Computed values

| crystal | method | remark | activation barrier from the adsorbed reactant [eV] |
|---|---|---|---|
| elementary step SiSiSi* + * → Si2* + Si* on Ru(0001) | RPBE//rev-vdW-DF2 | an adsorbate's atoms are at most weakly bonded to each other | 0.20 |
| elementary step SiH2OH* + * → SiHOH* + H* on Mo(111) | RPBE//rev-vdW-DF2 | - | 0.25 |